r²SCAN predicts that La4MgPd (space group F-43m) has a Bader partial charge averaged over La sites of 0.65 e, a Bader partial charge averaged over Mg sites of -0.68 e and a Bader partial charge averaged over Pd sites of -1.91 e.
r²SCAN+U predicts that BaV$_{6}$O$_{11}$ (space group Cmcm) has a Bader partial charge averaged over Ba sites of 1.60 e, a Bader partial charge averaged over V sites of 2.03 e and a Bader partial charge averaged over O sites of -1.25 e.
r²SCAN gives Pt$_{3}$Ga$_{5}$Ge (space group C2/c) a Bader partial charge averaged over Pt sites of -1.33 e, a Bader partial charge averaged over Ga sites of 0.70 e and a Bader partial charge averaged over Ge sites of 0.48 e.
r²SCAN+rVV10 gives K2Sc2NpSe6 (space group C2/m) a Bader partial charge averaged over K sites of 0.81 e, a Bader partial charge averaged over Sc sites of 1.82 e, a Bader partial charge averaged over Np sites of 1.90 e and a Bader partial charge averaged over Se sites of -1.19 e.
r²SCAN predicts that Sc$_{3}$RhS$_{6}$ (space group R$\bar{3}$) has a Bader partial charge averaged over Sc sites of 1.86 e, a Bader partial charge averaged over Rh sites of 0.65 e and a Bader partial charge averaged over S sites of -1.04 e.
r²SCAN+rVV10 gives BaCaBiBr (space group R$\bar{3}$m) a Bader partial charge averaged over Ba sites of 1.45 e, a Bader partial charge averaged over Ca sites of 1.38 e, a Bader partial charge averaged over Bi sites of -2.02 e and a Bader partial charge averaged over Br sites of -0.82 e.
r²SCAN gives Zr$_{3}$Mo (space group Imm2) a Bader partial charge averaged over Zr sites of 0.60 e and a Bader partial charge averaged over Mo sites of -1.81 e.
r²SCAN gives Zr2Be2Al (space group P4/mbm) a Bader partial charge averaged over Zr sites of 1.18 e and a Bader partial charge averaged over Al sites of -0.77 e.
r²SCAN predicts that Sc4Rh2Ga (space group R-3m) has a Bader partial charge averaged over Sc sites of 1.48 e, a Bader partial charge averaged over Rh sites of -2.39 e and a Bader partial charge averaged over Ga sites of -1.14 e.
r²SCAN gives TiCuSi$_{2}$ (space group I4/mmm) a Bader partial charge averaged over Ti sites of 1.31 e, a Bader partial charge averaged over Cu sites of -0.29 e and a Bader partial charge averaged over Si sites of -0.51 e.
r²SCAN predicts that Ti$_{3}$GaO (space group Cmcm) has a Bader partial charge averaged over Ti sites of 1.08 e, a Bader partial charge averaged over Ga sites of -1.74 e and a Bader partial charge averaged over O sites of -1.50 e.
r²SCAN predicts that Sr$_{2}$RhPtN (space group P4/mmm) has a Bader partial charge averaged over Sr sites of 1.41 e, a Bader partial charge averaged over Rh sites of -0.10 e, a Bader partial charge averaged over Pt sites of -1.43 e and a Bader partial charge averaged over N sites of -1.30 e.
r²SCAN predicts that AcUN3 (space group Pm-3m) has a Bader partial charge averaged over Ac sites of 2.14 e, a Bader partial charge averaged over U sites of 2.52 e and a Bader partial charge averaged over N sites of -1.55 e.
r²SCAN+rVV10 predicts that AuInS$_{2}$ (space group Pccm) has a Bader partial charge averaged over Au sites of 0.13 e, a Bader partial charge averaged over In sites of 1.33 e and a Bader partial charge averaged over S sites of -0.73 e.
r²SCAN gives Tb5Tl3 (space group I4/mcm) a Bader partial charge averaged over Tb sites of 1.24 e and a Bader partial charge averaged over Tl sites of -2.06 e.
r²SCAN predicts that YPd$_{6}$Cu$_{5}$ (space group Cmmm) has a Bader partial charge averaged over Y sites of 1.70 e, a Bader partial charge averaged over Pd sites of -0.42 e and a Bader partial charge averaged over Cu sites of 0.16 e.